We ran r²SCAN+rVV10 on Sc2Te2S [Ibca] and found that its magnetic moment per atom is 0.0 μB per atom.